First-principles data

According to HSE06 (relaxed in HSE06), interstitial H in amorphous In-Ge oxide (In:Ge = 5:1) (Fermi level at the conduction band minimum, against ½H2) (remark: a learned potential made the glass; the activation energy is too high, to judge by measurements on In-Ga-Zn oxides) has a σ(E_f,min + Em,LR) over samples, q = +1 of 0.17 eV.